Calculated properties

We ran LAK ΔSCF on r²SCAN geometries on an In atom (neighbours O at 2.08, 2.10, 2.16 and 2.17 Å; H at 1.89 Å; nearest metal Ga at 3.22 Å; 1.89 Å from the defect) at two interstitial H from a split H2 (charge 0; as one H on metal and a hydroxyl; the metals nearest to either H are In at 1.9 Å, In at 2.0 Å, In at 2.5 Å, In at 2.6 Å and In at 2.7 Å) in amorphous In-Ga-Zn oxide (In:Ga:Zn = 10:1:1) (remark: not checked against measurements; a learned potential made the glass) and found that its core-electron binding energy shift ΔCEBE of In 3d from the In mean in the defect-free film is 0.12 eV.

We ran HSE06 ΔSCF on r²SCAN geometries on an In atom (with a share of the trapped electrons; neighbours O at 2.10, 2.21, 2.34 and 2.41 Å; nearest metal In at 2.98 Å; 2.09 Å from the defect) at an O vacancy with one H 4.1 Å away (charge -1; as H on metal; the missing O was bonded to 2 Ga and 1 Zn; the metals nearest to the vacant site are In at 2.0 Å, In at 2.1 Å, In at 2.4 Å, Ga at 2.8 Å and Ga at 3.5 Å) in amorphous InGaZnO4 (remark: not checked against measurements; a learned potential made the glass; it may ionize in a larger cell; metals trap two of the electrons, and in HSE06 such forms are almost never as stable as charge +1; without the cell's charged background, about 0.2 eV higher per unit of positive charge) and found that its core-electron binding energy shift ΔCEBE of In 3d from the In mean in the defect-free film is -0.94 eV.

We ran HSE06 ΔSCF on r²SCAN geometries on an In atom (neighbours O at 2.06, 2.09, 2.09, 2.18, 2.40 and 2.53 Å; nearest metal Ga at 2.95 Å; 2.69 Å from the defect) at interstitial H (charge +1; as a hydroxyl; nearest metals Ga at 2.5 Å, In at 2.6 Å, Ga at 2.6 Å, In at 2.7 Å and In at 2.9 Å) in a-InGaO (In:Ga = 1:2) (remark: not checked against measurements; a learned potential made the glass; without the cell's charged background, about 0.2 eV higher per unit of positive charge) and found that its core-electron binding energy shift ΔCEBE of In 3d from the In mean in the defect-free film is 0.58 eV.

We ran LAK ΔSCF on r²SCAN geometries on an In atom (neighbours O at 2.07, 2.16, 2.18, 2.21 and 2.32 Å; H at 1.85 Å; nearest metal Ga at 3.02 Å; 1.85 Å from the defect) at interstitial H (charge -1; as H on metal; nearest metals In at 1.9 Å, Ga at 1.9 Å, Zn at 2.6 Å, Ga at 2.8 Å and Zn at 3.1 Å) in amorphous In-Ga-Zn oxide (In:Ga:Zn = 1:4:1) (remark: not checked against measurements; a learned potential made the glass; usually not the lowest form at this charge; includes a lasting rearrangement of the glass; without the cell's charged background, about 0.2 eV higher per unit of positive charge) and found that its core-electron binding energy shift ΔCEBE of In 3d from the In mean in the defect-free film is 0.10 eV.

We ran LAK ΔSCF on r²SCAN geometries on an In atom (with a share of the trapped electrons; neighbours O at 2.18, 2.25, 2.25 and 2.26 Å; nearest metal In at 3.08 Å; 1.91 Å from the defect) at an O vacancy with one H 3.8 Å away (charge -1; as H on metal; the missing O was bonded to 3 In; the metals nearest to the vacant site are In at 1.8 Å, In at 1.9 Å, In at 2.2 Å, In at 3.5 Å and In at 3.5 Å) in amorphous In2O3 (remark: not checked against measurements; a learned potential made the glass; it may ionize in a larger cell; metals trap two of the electrons, and in HSE06 such forms are almost never as stable as charge +1; without the cell's charged background, about 0.2 eV higher per unit of positive charge) and found that its core-electron binding energy shift ΔCEBE of In 3d from the In mean in the defect-free film is -0.49 eV.

We ran HSE06 ΔSCF on r²SCAN geometries on an In atom (neighbours O at 2.10, 2.15, 2.18, 2.24 and 2.62 Å; H at 1.82 Å; nearest metal In at 3.26 Å; 1.82 Å from the defect) at an O vacancy holding one H (charge -1; as H on metal; the missing O was bonded to 1 In and 3 Zn; nearest metals Zn at 2.2 Å, Zn at 2.2 Å, Zn at 2.2 Å, In at 2.3 Å and Zn at 2.7 Å) in amorphous In-Zn oxide (In:Zn = 1:1) (remark: not checked against measurements; a learned potential made the glass; it may ionize in a larger cell; metals trap two of the electrons, and in HSE06 such forms are almost never as stable as charge +1; without the cell's charged background, about 0.2 eV higher per unit of positive charge) and found that its core-electron binding energy shift ΔCEBE of In 3d from the In mean in the defect-free film is -0.05 eV.

When an In atom (neighbours O at 2.01, 2.12, 2.16 and 2.23 Å; H at 1.84 Å; nearest metal In at 3.29 Å; 1.84 Å from the defect) at an O vacancy holding two H (charge 0; as two H on metals; the missing O was bonded to 4 In; nearest metals In at 2.2 Å, In at 2.2 Å, In at 2.2 Å, In at 2.4 Å and In at 3.7 Å) in a-InGaO (In:Ga = 3:1) is calculated with r²SCAN ΔSCF (remark: not checked against measurements; a learned potential made the glass), the core-electron binding energy shift ΔCEBE of In 3d from the In mean in the defect-free film is 0.09 eV.

We ran HSE06 ΔSCF on r²SCAN geometries on an In atom (with a share of the trapped electrons; neighbours O at 2.11, 2.14, 2.29, 2.37 and 2.38 Å; nearest metal In at 2.89 Å; 1.94 Å from the defect) at an O vacancy (charge 0; the missing O was bonded to 3 In; nearest metals In at 1.6 Å, In at 1.9 Å, In at 2.3 Å, In at 3.3 Å and In at 3.5 Å) in a-InGaO (In:Ga = 2:1) (remark: not checked against measurements; a learned potential made the glass) and found that its core-electron binding energy shift ΔCEBE of In 3d from the In mean in the defect-free film is -0.47 eV.

When an In atom (neighbours O at 2.02, 2.08, 2.14 and 2.27 Å; nearest metal In at 3.11 Å; 3.53 Å from the defect) at an O vacancy (charge +2; the missing O was bonded to 2 In and 2 Zn; nearest metals In at 2.0 Å, In at 2.2 Å, Zn at 2.6 Å, Zn at 2.9 Å and Zn at 3.1 Å) in In-Ga-Zn oxide (amorphous, 3:1:1 metal atomic ratio) is calculated with r²SCAN ΔSCF (remark: not checked against measurements; a learned potential made the glass; includes a lasting rearrangement of the glass; without the cell's charged background, about 0.2 eV higher per unit of positive charge), the core-electron binding energy shift ΔCEBE of In 3d from the In mean in the defect-free film is 0.94 eV.

When an In atom (neighbours O at 2.12, 2.15, 2.15 and 2.30 Å; H at 1.82 Å; nearest metal Zn at 3.04 Å; 1.82 Å from the defect) at interstitial H (charge -1; as H on metal; nearest metals In at 1.8 Å, Ga at 1.9 Å, In at 2.5 Å, Zn at 2.6 Å and In at 3.2 Å) in amorphous In-Ga-Zn oxide (In:Ga:Zn = 2:3:1) is calculated with LAK ΔSCF on r²SCAN geometries (remark: not checked against measurements; a learned potential made the glass; usually not the lowest form at this charge; without the cell's charged background, about 0.2 eV higher per unit of positive charge), the core-electron binding energy shift ΔCEBE of In 3d from the In mean in the defect-free film is 0.66 eV.

When the complex formed by a Si substitutional and an In substitutional (Si_Ge–In_Ge) in diamond-cubic Ge (at the measured lattice, charge -1, atom: In with 1 Si at 2.52 Å and 3 Ge at 2.56 Å, part of the defect) is calculated with r²SCAN ΔSCF (remark: such values missed their lab check, which had only other elements; one k-point can split like atoms by about 0.3 eV), the In 3d core-level binding energy shift relative to substitutional In on the Ge site in charge state -1 is -0.01 eV, the In 3d initial-state CLS vs. In_Ge (q = -1) is 0.00 eV and the final-state contribution to the In 3d core-level shift relative to In on the Ge site in charge state -1 is -0.01 eV.

When an In atom (neighbours O at 2.06, 2.10, 2.14, 2.17 and 2.50 Å; nearest metal In at 3.15 Å; 2.62 Å from the defect) at interstitial H (charge +1; as a hydroxyl; nearest metals Zn at 2.4 Å, In at 2.6 Å, In at 2.7 Å, In at 3.0 Å and In at 3.1 Å) in a-InZnO (In:Zn = 5:1) is calculated with HSE06 ΔSCF on r²SCAN geometries (remark: not checked against measurements; a learned potential made the glass; without the cell's charged background, about 0.2 eV higher per unit of positive charge), the core-electron binding energy shift ΔCEBE of In 3d from the In mean in the defect-free film is 0.22 eV.